{"formula": "Ca4BiSeSI", "sg": "I-4m2, #119", "xc": "HISS+SOC", "hole conductivity effective mass (directional harmonic mean) [m_e]": 0.377, "shear modulus (VRH average) [GPa]": 26.23, "E_Hill [GPa]": 64.52, "maximum zone-centre phonon frequency ω_max of the modelled cell [cm^-1]": 220.1, "polycrystalline Poisson's ratio ν (Hill average)": 0.230, "longitudinal wave speed cL in a polycrystal [km s⁻¹]": 4.196}
{"formula": "InGaAlBSb4", "sg": "I-4", "xc": "SOGGA", "hole conductivity effective mass (directional harmonic mean) [m_e]": 0.080}
{"formula": "Ba2ZnNAs", "sg": "P21/m, #11", "xc": "DFT-r2SCAN", "hole conductivity effective mass (directional harmonic mean) [m_e]": 0.315}
{"formula": "Li2LaInO4", "sg": "I-42m, #121", "xc": "PBEsol+D3(BJ)", "remark": "doubtful", "hole conductivity effective mass (directional harmonic mean) [m_e]": 2.905}
{"formula": "Ba2SnO4", "sg": "Pbam", "xc": "DFT-PBEsol", "hole conductivity effective mass (directional harmonic mean) [m_e]": 1.479, "shear modulus (VRH average) [GPa]": 37.18, "E_Hill [GPa]": 99.13, "polycrystalline Poisson's ratio ν (Hill average)": 0.333, "longitudinal wave speed cL in a polycrystal [km s⁻¹]": 4.762}
{"formula": "K2Ca2BiAs", "sg": "P4mm, #99", "xc": "DFT-r2SCAN", "remark": "doubtful", "hole conductivity effective mass (directional harmonic mean) [m_e]": 1.861}
{"formula": "indium phosphate (InPO4)", "sg": "F-43m, #216", "xc": "DFT-PBEsol", "remark": "doubtful", "hole conductivity effective mass (directional harmonic mean) [m_e]": 4.000}
{"formula": "Li2Sn2BrCl5", "sg": "P1, #1", "xc": "DFT (LDA)", "remark": "doubtful", "hole conductivity effective mass (directional harmonic mean) [m_e]": 1.829}
{"formula": "RbK3Na2P2", "sg": "P3m1, #156", "xc": "DFT (LDA)", "hole conductivity effective mass (directional harmonic mean) [m_e]": 0.975}
{"formula": "ZnAsP", "sg": "I212121", "xc": "AM05", "hole conductivity effective mass (directional harmonic mean) [m_e]": 0.217}
{"formula": "Mg2Ga2S2Se3", "sg": "P-3m1, #164", "xc": "DFT (LDA)", "hole conductivity effective mass (directional harmonic mean) [m_e]": 0.467}
{"formula": "Sr2Ca2Sb2S", "sg": "I4/mmm, #139", "xc": "LDA (VWN)", "hole conductivity effective mass (directional harmonic mean) [m_e]": 0.310}